First-principles data

We ran r2SCAN meta-GGA on Ti2Ni2GaSb (space group I-42d) and found that its shear modulus is 82.2 GPa, its Young's modulus is 207 GPa, its Poisson ratio is 0.26, its density is 6.97 g/cm³, its hydrostatic bulk modulus is 143 GPa and its universal anisotropy index is 0.00.

When Fr3Ag2F9 (space group P-3m1) is calculated with r2SCAN meta-GGA, the mean Bader basin volume (Fr) is 37.0 Å³, the mean Bader basin volume (Ag) is 12.6 Å³ and the mean Bader basin volume (F) is 15.3 Å³.

We ran r2SCAN+U on triclinic Mn6O5F7 (space group P1) and found that its magnetisation is 1.45 T and its spin polarisation at Fermi level is 100 %.

We ran r2SCAN meta-GGA on tetragonal CoPd8 (space group I4/mmm) and found that its colour CIELAB (L*) is 87, its colour CIELAB (a*) is 1, its colour CIELAB (b*) is 3 and its colour CIELAB (C*) is 3.

We ran r2SCAN+rVV10 on Tl6ReCl12 (space group R-3) and found that its resistivity times mean free path along worst axis is 154 ×10⁻¹⁶ Ω m² and its spin polarisation of current is 100 %.

When tetragonal MgIr2Ga2 (space group P4/mbm) is calculated with r2SCAN meta-GGA, the shear modulus is 62.2 GPa, the Young's modulus is 167 GPa, the Poisson ratio is 0.34, the density is 11.9 g/cm³, the hydrostatic bulk modulus is 179 GPa and the universal anisotropy index is 0.58.

We ran r2SCAN meta-GGA on tetragonal V5Cr4Ir (space group P4/mmm) and found that its shear modulus is 76.4 GPa, its Young's modulus is 196 GPa, its Poisson ratio is 0.28, its density is 8.47 g/cm³, its hydrostatic bulk modulus is 150 GPa and its universal anisotropy index is 0.71.

We ran r2SCAN+U+rVV10 on cubic Cs2MoCl6 (space group Fm-3m) and found that its nearest neighbours (Mo–Cl) is 2.40 Å and its nearest neighbours (Cs–Cl) is 3.61 Å.

When Pb2InTaO6 (space group C2/m) is calculated with r2SCAN shifted to the HSE06 gap, the refractive index at long wavelengths is 2.36, the electronic permittivity is 5.56, the refractive index at 589 nm is 2.45, the birefringence at long wavelengths is 0.031, the birefringence at 589 nm is 0.040 and the Abbe number is 20.

When Sc4Co2CuGa (space group R-3m) is calculated with r2SCAN meta-GGA, the quadrupole coupling size (Cu) is 0.973 MHz, the highest NQR line (Cu) is 0.487 MHz, the field gradient Vzz (Ga) is -0.59 ×10²¹ V/m², the field gradient's asymmetry (Ga) is 0.00, the quadrupole coupling size (Ga) is 2.45 MHz and the highest NQR line (Ga) is 1.22 MHz.

We ran r2SCAN+U on LiTlPuCl6 (space group P-31c) and found that its nearest neighbours (Li–Cl) is 2.59 Å, its nearest neighbours (Pu–Cl) is 2.61 Å and its nearest neighbours (Tl–Cl) is 3.19 Å.

When Cs3Rb3VI8 (space group R-3m) is calculated with r2SCAN+U+rVV10, the calculated least direct gap is 2.94 eV and the calculated band gap with spin-orbit coupling is 2.90 eV.

We ran r2SCAN meta-GGA on orthorhombic LaScGa (space group Pnma) and found that its nearest neighbours (Sc–Ga) is 2.84 Å and its nearest neighbours (La–Ga) is 3.23 Å.

We ran r2SCAN+rVV10 on tetragonal TlInF2 (space group P4mm) and found that its formation energy is -1.9 eV per atom.

When tetragonal LaCeGe4 (space group I-4m2) is calculated with r2SCAN meta-GGA, the electrons per atom (filled shells, Ce 4f) is 1.2, the band centre from the Fermi level (filled shells, Ce 4f) is -0.62 eV, the electrons per atom (filled shells, Ge 4s) is 1.4, the band centre from the Fermi level (filled shells, Ge 4s) is -8.70 eV, the electrons per atom (filled shells, Ge 4p) is 2.7 and the band centre from the Fermi level (filled shells, Ge 4p) is -3.41 eV.

We ran r2SCAN meta-GGA on monoclinic Ca2LaYS4 (space group P2/m) and found that its interband ε2 (0.5 eV) is 1.9, its interband ε2 (0.75 eV) is 1.7, its interband ε2 (1 eV) is 7.1, its interband ε2 (1.25 eV) is 2.9, its interband ε2 (1.5 eV) is 1.4 and its interband ε2 (2 eV) is 1.2.

When hexagonal Fe3GaGe2 (space group P6/mmm) is calculated with r2SCAN meta-GGA, the log moment slope with log volume is 1.20 and the hydrostatic bulk modulus is 127 GPa.

We ran HSE06 hybrid DFT on Na3LiSb2Se6 (space group C2/m) and found that its calculated band gap with spin-orbit coupling is 0.00 eV.

When Ti2NiPt (space group Pmmn) is calculated with r2SCAN meta-GGA, the field gradient Vzz (Ni) is 2.33 ×10²¹ V/m², the field gradient's asymmetry (Ni) is 0.43, the quadrupole coupling size (Ni) is 9.13 MHz and the highest NQR line (Ni) is 4.70 MHz.

We ran r2SCAN+rVV10 shifted to the HSE06 gap on RbAg2AuS2 (space group C2/m) and found that its refractive index at 589 nm (at 12° from c) is 2.41, its refractive index at 589 nm (along b) is 2.53 and its refractive index at 589 nm (at 14° from a) is 2.74.

When tetragonal YAuGa6 (space group P4/mmm) is calculated with r2SCAN meta-GGA, the colour CIELAB (L*) is 83, the colour CIELAB (a*) is 1, the colour CIELAB (b*) is -2 and the colour CIELAB (C*) is 2.

When RhPt2B (space group Pmmn) is calculated with r2SCAN meta-GGA, the electrons per atom (filled shells, Rh 4d) is 8.2, the band centre from the Fermi level (filled shells, Rh 4d) is -2.79 eV, the electrons per atom (filled shells, Pt 5d) is 8.9, the band centre from the Fermi level (filled shells, Pt 5d) is -3.69 eV, the electrons per atom (filled shells, B 2p) is 2.4 and the band centre from the Fermi level (filled shells, B 2p) is -5.48 eV.

When SnBiP (space group C2/m) is calculated with HSE06 hybrid DFT, the calculated band gap is 0.0 eV.

When cubic Ti6Co16Si7 (space group Fm-3m) is calculated with r2SCAN meta-GGA, the elastic constant (C11) is 375 GPa, the elastic constant (C12) is 113 GPa and the elastic constant (C44) is 117 GPa.